α-YSF (space group P4/nmm), (100) surface, 20.5 Å film
functional: r2SCAN+D3(BJ)+SOC
ionization potential: 5.80 eV

ScFe<sub>2</sub>Pt<sub>9</sub> (space group P4/mmm, #123), neutral Pt monovacancy (VPt) (site 3 of 4), supercell size: 24 atoms, reference: pure elements
functional: DFT-PBEsol
remark: not the ground state
defect formation energy: 1.89 eV

Ag<sub>2</sub>Te<sub>2</sub>S (space group C2/m, #12)
functional: DFT-r2SCAN
bulk modulus: 47 GPa

CoPt<sub>3</sub>Ni<sub>3</sub> (space group R3m, #160), (11-20) face, 5.3-Å-thick slab
functional: DFT-PBEsol
computed band gap: 0.00 eV

L12 TaCo<sub>3</sub> (space group Pm-3m, #221), (311) face, 4.3-Å-thick slab
functional: DFT-HSE06
remark: doubtful: it includes the strain energy of another functional's geometry
surface energy: 1.88 J/m²

Cd<sub>3</sub>HgZn<sub>2</sub>Te<sub>6</sub> (space group Pm, #6), neutral Zn monovacancy (VZn) (site 2 of 2), 24-atom supercell
functional: DFT-PBEsol
computed widest gap near the Fermi level: 0.611 eV
computed gap between filled and empty levels: 0.000 eV

HfNi<sub>2</sub>Si<sub>2</sub> (space group I4/mmm, #139)
functional: TM
density of states within about 0.4 eV of the Fermi level: 0.563 states/eV per atom

RhAu<sub>3</sub>Cu<sub>4</sub> (space group C2/m, #12)
functional: PET-MAD-S 1.6 (machine-learned potential)
shear modulus (Hill average): 47.58 GPa
Young's modulus (Hill average): 128.9 GPa
Poisson's ratio (Hill average): 0.355
longitudinal speed of sound in a polycrystal: 3.896 km/s
transverse speed of sound in a polycrystal: 1.847 km/s
elastic Debye temperature: 256.0 K